N$_{2}$Sr$_{2}$Zn [I4/mmm] ((001) in-plane biaxial strain of +1%) was studied in GLLB-SC, where its computed E$_{g}$^dir equals 2.402 eV.
Ti5C3Si2 [C2/m] (at 3 GPa) was studied in DFT-r2SCAN, where its N(E) within ~0.2 eV of E$_{F}$ equals 0.295 states/eV per atom.